Calculated properties

trigonal Be3HgS3Se [P3m1] by BLYP+U -> directionally averaged hole effective mass (harmonic mean) 0.626 m0, modulus of rigidity (Hill average) 39.36 GPa, E_Hill 98.31 GPa, c11 109.1 GPa, c12 37.98 GPa
tetragonal Rb2YH5 [I4mm] by HISS (remark: doubtful) -> directionally averaged hole effective mass (harmonic mean) 3.897 m0